First-principles data

TaNbC (P3m1), (11-20) plane strained biaxially by -3% | SevenNet-l3i5 (machine-learned potential) | average volume per atom: 13.8 A^3/atom
YScGaN3 (I4mm), cell parameters taken from YScAlN3 | optB86b-vdW | calculated E_g: 0.54 eV
InGa2Al3N6 (Cm), (010) plane strained biaxially by -2.4% | GGA-PBE | calculated E_g: 2.28 eV
ZnSiN2 (R3m), at a pressure of 3 GPa | PBE+D3(BJ) | cell parameter a: 3.043 Å | lattice parameter c: 15.48 Å | volumetric mass density: 4.874 g/cm³ | mean nearest-neighbour distance: 1.773 Å | shortest Si–neighbor distance in the first coordination shell: 1.645 Å | longest center-to-vertex distance in the Si coordination polyhedron: 1.645 Å